Computed values

## YbV(AsO<sub>4</sub>)<sub>2</sub> (No. 12)
r²SCAN+U results
free-carrier plasma frequency: 0.51 eV
rms Fermi velocity ⟨v_F²⟩^(1/2): 0.44 ×10⁵ m/s
resistivity–mean free path product (ρλ): 113 ×10⁻¹⁶ Ω m²
ħω_p,min: 0.20 eV
maximum Drude plasma frequency: 0.73 eV
ρ<sub>0λ</sub> along the best axis: 68.7 ×10⁻¹⁶ Ω m²

## KC2N3 (P21/c)
r²SCAN + SOC results
hole-band spin splitting: 0.00 meV
valence-band spin-splitting coefficient α: 0.00 eV Å
spin splitting Δ<sub>CB</sub>: 0.00 meV
linear spin-splitting coefficient of the conduction band: 0.00 eV Å